DFT results

| compound | system | functional | remark | log10 of the reaction probability per collision from the gas (300 °C, if the layer doesn't block it) |
|---|---|---|---|---|
| splitting of SiH$_3$N(CH$_3$)$_2$* into N(CH$_3$)$_2$* and SiH$_3$* on the silicon-terminated (110) face of Mo$_3$Si already carrying 16.3 adsorbed oxygen atoms per square nanometer | slab cell with a surface area of 1.35 nm² | harmonic transition-state theory on rev-vdW-DF2 | this method missed its lab check on clean surfaces' barriers; the barrier may be too high, as the path starts above the reactants' lowest state; the surface itself rearranges; counts from the reactant's rearranged layer; the top may be too high, as its layer is in a higher form than the reactant's; the search may have missed a lower arrangement of the layer; may include a further rebuilding of the surface; any barrier to entering the layer is left out; may be too fast, as any rise to the separated fragments isn't counted | -8.4 |
| reaction Ti(N(CH3)2)2Cl2* → Ti(N(CH3)2)2Cl* + Cl* on Al-terminated γ-TiAl(110) precovered with 6.6 H per nm² | slab cell with a surface area of 1.37 nm² | harmonic transition-state theory on rev-vdW-DF2 | this method missed its lab check on clean surfaces' barriers; counts from the reactant's rearranged layer; may be too fast, as any rise to the separated fragments isn't counted | 0.0 |
| reaction Ru(EtCp)2* → Ru(cyclo[C(CH2CH3)CCHCHCH])(EtCp)* + H* on Ru(10-15) precovered with 1.2 (EtCp) per nm² | slab cell with a surface area of 1.69 nm² | harmonic transition-state theory on r2SCAN+rVV10//rev-vdW-DF2 | the same calculation in rev-vdW-DF2 missed its lab check on clean surfaces' barriers; may be too fast, as any rise to the separated fragments isn't counted | 0.0 |
| MoOCl$_4$* → MoOCl$_3$* + Cl* on Mo(321) precovered with 7.2 CO/nm² | slab cell with a surface area of 1.11 nm² | harmonic transition-state theory on RPBE//rev-vdW-DF2 | the layer rearranges into a higher form than its reference, and a lower one may exist; any barrier to entering the layer is left out; may be too fast, as any rise to the separated fragments isn't counted | 0.0 |